Computed values

* Mg8SiGe3 in Pm-3m, #221, neutral interstitial Ge (Ge_i), 24-atom cell: r2SCAN maximum host-atom displacement 0.053 Å